{"formula": "Ti2Fe", "sg": "I4/mmm", "case": "(101) surface, 8.4 Å film", "xc": "DFT-LDA", "remark": "doubtful: it includes the strain energy of another functional's geometry", "surface energy [J/m2]": 2.56}
{"formula": "IrRu3(100) surface", "sg": "Pmmn", "case": "4.3-Å-thick slab", "xc": "MS-B86bl", "work function [eV]": 4.98}
{"formula": "AsO3Sb", "sg": "P2_1/c", "case": "sheet, 1-layer slab", "xc": "HSE06+D3", "cleavage energy [J/m2]": 0.23}
{"formula": "Hf3Se6Te2Ti", "sg": "P2/m", "case": "Sb dopant on a Se site (Sb_Se) (next to 3 Hf), 1 out of 24", "xc": "SCAN+rVV10", "density of states within about 0.4 eV of the Fermi level [states/eV per atom]": 0.312}